Simulation summary

Task: estimate the r²SCAN result for the 11 O atoms (those within 4 Å of the defect) at interstitial H (charge -1; as H on metal; nearest metals Zn at 1.7 Å, Zn at 1.8 Å, Ga at 3.3 Å, In at 3.5 Å and In at 3.6 Å) in underdense amorphous InGaZnO4 of density 5.24 g/cm³ (remark: not checked against measurements; a learned potential made the glass; usually not the lowest form at this charge; includes a lasting rearrangement of the glass; without the cell's charged background, about 0.2 eV higher per unit of positive charge).
Answer: mean O 1s ΔBE (initial state, same atoms, defective minus defect-free) 0.21 eV